## monoclinic CoNbO4 (space group C2/m, No. 12)
DFT (PBEsol) results
minimum nearest-neighbour distance: 1.788 Å

## defect stannite ZnGa2S4, (101)-oriented surface, film thickness 18.6 Å
r2SCAN meta-GGA results
remark: doubtful
minimum nearest-neighbour distance: 2.139 Å

## monoclinic Ge2BiSbTe5 (space group Cm, No. 8)
r2SCAN meta-GGA results
minimum nearest-neighbour distance: 2.736 Å

## monoclinic Co4HfZrSi4 (space group C2/m, No. 12)
DFT (PBE) results
minimum nearest-neighbour distance: 2.237 Å

## monoclinic SnGe2Te3 (space group Cm, No. 8)
DFT (PBE) results
minimum nearest-neighbour distance: 2.847 Å

## monoclinic ordered Cs0.2K0.8 (space group C2/m, No. 12)
DFT-LDA results
minimum nearest-neighbour distance: 4.314 Å

## Mg5S3Se2 (space group Cm)
DFT (PBEsol) results
minimum nearest-neighbour distance: 2.445 Å

## monoclinic SiGe2N4 (space group P21/m, No. 11)
DFT (PBEsol) results
minimum nearest-neighbour distance: 1.731 Å

## monoclinic GaAlS3 (space group Cm, No. 8)
DFT (PBEsol) results
minimum nearest-neighbour distance: 2.248 Å

## LiLa2TaO6 (space group P21/c)
DFT (PBEsol) results
minimum nearest-neighbour distance: 1.985 Å

## monoclinic WTiO4 (space group P2/c, No. 13)
DFT (PBE) results
minimum nearest-neighbour distance: 1.922 Å

## monoclinic CuInSSe (space group Cc, No. 9)
DFT (PBE) results
minimum nearest-neighbour distance: 2.311 Å